Simulation summary

monoclinic RuCu5 (C2/m, No. 12), V_Cu× (next to 12 Cu), supercell size: 30 atoms, chemical potential limit: Ru-rich by HSE06 (remark: doubtful: it includes the strain energy of another functional's geometry) -> formation energy 1.0 eV
cubic Na2LiRhH6 (Fm-3m, No. 225), V_Li×, supercell size: 40 atoms, reference: pure elements by rSCAN (remark: doubtful: it includes the strain energy of another functional's geometry) -> formation energy 3.5 eV